The (100) surface of SrRhNiGa2 (space group I-4m2) (8.2 Å film) was studied in r²SCAN, where its work function equals 3.8 eV.

Within PBEsol, the (10-10) LiRhSe2 surface (space group P-3m1, No. 164) (6.5 Å slab) is found to have a work function of 5.3 eV.

Within PBEsol, the (110) PdNi3B2 surface (space group Fmm2, No. 42) (3.7 Å slab) is found to have a work function of 4.9 eV.

Within r²SCAN, the (100) CoCu5Al surface (space group I4mm, No. 107) (5.2 Å slab) (remark: doubtful: the cells may differ in a second way, such as a distortion that only some of them made, so their differences needn't come from the stated change) is found to have a work function of 4.6 eV.

Within PBEsol, the (010) IrPdSi2 surface (space group Pmc2_1, No. 26) (6.1 Å slab) is found to have a work function of 4.4 eV.

The (001) surface of strontium mononitride (SrN) (space group C2/m, No. 12) (13.3 Å slab) was studied in BEEF-vdW, where its work function equals 2.2 eV.

Within PBEsol, the (010) surface of Cr3Pd7 (space group C2/m) (7.7 Å film) (remark: not the ground state) is found to have a work function of 4.7 eV.

Bi on the Sn site (BiSn) in a sheet of HfZrSnS6 (site fraction 1/4) was studied in vdW-DF3-opt2, where its work function equals 6.8 eV.

A (001) thin film of Ni3Bi2Te2 (ca. 12 Å thick, in the ordered crystal's own setting, outermost Bi sites occupied by P) was studied in HSE06, where its work function equals 4.9 eV.

The (010) surface of V2Ni13 (space group P-1) (11.4 Å film) was studied in HISS, where its work function equals 4.5 eV.

the (101) Ta5Mn4Rh surface (space group P4/mmm, No. 123) (11.8 Å slab) was studied in vdW-DF-cx, where its work function equals 3.6 eV.

the (010) PtAg surface (space group Pmmn, No. 59) (7.1 Å slab) was studied in HSE06 (remark: doubtful), where its work function equals 5.1 eV.